First-principles data

wurtzite AlN (No. 186), Zn_Al-Zr_Al complex, charge +1, spin 1/2, about Cs symmetry, nucleus: N with 4 Al at 1.89 Å, 2.92 Å from the atom with the most spin, mean of 2 alike by hybrid DFT (HSE06) -> isotropic ¹⁴N hyperfine coupling a 2.63 MHz, axial ¹⁴N hyperfine coupling b (A∥ = a + 2b) 2.60 MHz, quadrupole coupling eQVzz/h of ¹⁴N 0.29 MHz, field-gradient asymmetry η 0.22, net spin on the atom (in its Voronoi cell) 0.046 electrons, net s spin on the atom (in its PAW sphere) 0.002 electrons